[r2SCAN+rVV10] Si(111) with one H on each top Si atom, etch step (*Si)2SiBr2 + Br(g) → (*Si)SiBr3 + *Si• (Br• breaking the Si-Si back bond; once the site has reacted with 1 HBr), periodic surface cell, 1.15 nm² in area (remark: this method missed its lab check on barriers; its electronic state is in doubt; semilocal DFT tends to lower or remove radicals' barriers; the path was followed in a higher electronic state; the saddle covers only a later part of the step): activation energy from the initial state = 0.00 eV, highest overall barrier between any state and a later state on the energy profile = 0.00 eV
[r²SCAN] amorphous Ga2O3, O atom (bonded to 3 Ga; 3.28 Å from the defect) at interstitial H (charge -1; as a hydroxyl; nearest metals Ga at 2.4 Å, Ga at 2.6 Å, Ga at 2.7 Å, Ga at 2.8 Å and Ga at 2.9 Å) (remark: such values missed their lab check; a learned potential made the glass; metals trap two of the electrons, and in HSE06 such forms are almost never as stable as charge +1; includes a lasting rearrangement of the glass): ¹⁷O quadrupolar coupling constant C_Q = 4.38 MHz, quadrupolar asymmetry = 0.55